BaGeTe3 (space group No. 12) was studied in r²SCAN+rVV10, where its second-order elastic constant C11 equals 26.9 GPa, its second-order elastic constant C12 equals 15.8 GPa, its second-order elastic constant C13 equals 24.1 GPa, its second-order elastic constant C22 equals 53.3 GPa, its second-order elastic constant C23 equals 22.3 GPa and its second-order elastic constant C33 equals 33.5 GPa.
Within r2SCAN, intermetallic Sr2Pt2In3 (space group No. 12) is found to have a real part ε1 of the complex permittivity for 633 nm light of -4.7 and an absorptive part ε2 of the complex permittivity for 633 nm light of 17.